Computed values

Calculations on the gas-phase reaction Ti(NH2)(OMe)3 → Ti(NH2)(OMe)2 + OMe with a collision-limit estimate on r²SCAN-D4//PBE0-D3(BJ) (remark: not checked against measurements) yield a log10 k∞ (s⁻¹), upper bound, 200 °C of -24.7, a log10 k∞ (s⁻¹), upper bound, 300 °C of -17.1 and a log10 k∞ (s⁻¹), upper bound, 400 °C of -11.7.

Calculations on the gas-phase reaction SiCpCl3 → SiCpCl2 + Cl with a collision-limit estimate on PBE0-D3(BJ) (remark: not checked against measurements) yield a log10 k∞ (s⁻¹), upper bound, 200 °C of -32.5, a log10 k∞ (s⁻¹), upper bound, 300 °C of -23.8 and a log10 k∞ (s⁻¹), upper bound, 400 °C of -17.7.

With a collision-limit estimate on r²SCAN-D4//PBE0-D3(BJ), we obtain for the gas-phase reaction Ca(OtBu)2 → Ca(OtBu) + OtBu (remark: not checked against measurements) a log10 k∞ (s⁻¹), upper bound, 200 °C of -24.6, a log10 k∞ (s⁻¹), upper bound, 300 °C of -17.1 and a log10 k∞ (s⁻¹), upper bound, 400 °C of -11.8.

With a collision-limit estimate on ωB97M(2)//PBE0-D3(BJ), we obtain for the gas-phase reaction Si(NMe2)(OH)3 → Si(OH)3 + NMe2 (remark: not checked against measurements) a log10 k∞ (s⁻¹), upper bound, 200 °C of -27.8, a log10 k∞ (s⁻¹), upper bound, 300 °C of -19.6 and a log10 k∞ (s⁻¹), upper bound, 400 °C of -13.7.